First-principles data

Task: estimate the r2SCAN result for NaLiZn2N2 (P-4m2).
Answer: formation energy -0.08 eV per atom

Task: estimate the r2SCAN result for PaNiP (I4_1md).
Answer: formation energy -1.16 eV per atom

Measurements on BiPO4 (monoclinic, P21/c) find a formation enthalpy of -1173 kJ/mol, or -2.026 eV/atom.
Q: What does r2SCAN give for BiPO4 (I4_1/a)?
A: The formation energy is -2.04 eV per atom.

Q: What does HSE06 give for CaAl2P2 (R-3m)?
A: The formation energy is -0.85 eV per atom.

Q: What does r2SCAN+rVV10 give for La4C2Cl5 (P2/m)?
A: The formation energy is -1.98 eV per atom.

Q: What does r2SCAN give for perovskite LaZrO2N?
A: The formation energy is -3.04 eV per atom.

Task: estimate the r2SCAN result for V2Mo3SiB2 (C2).
Answer: formation energy -0.63 eV per atom

Q: What does r2SCAN+U give for NaSrFeF6 (P2_12_12_1)?
A: The formation energy is -3.28 eV per atom.